Calculated properties

Formula	Case	Functional	Remark	O 1s binding energy shift in the initial-state approximation, relative to the O mean in the pristine film [eV]	O 1s BE shift (initial state only, same atom, defective minus pristine) [eV]
amorphous 4:1:1 indium-gallium-zinc oxide	O atom (bonded to 3 In and 1 Ga; 3.85 Å from the defect) at interstitial H (charge -1; as H on metal; nearest metals In at 1.7 Å, In at 2.1 Å, In at 3.1 Å, Ga at 3.2 Å and Ga at 3.4 Å)	r²SCAN	not checked against measurements; a learned potential made the glass; usually not the lowest form at this charge; without the cell's charged background, about 0.2 eV higher per unit of positive charge; with the core hole its sign may differ	0.67	0.07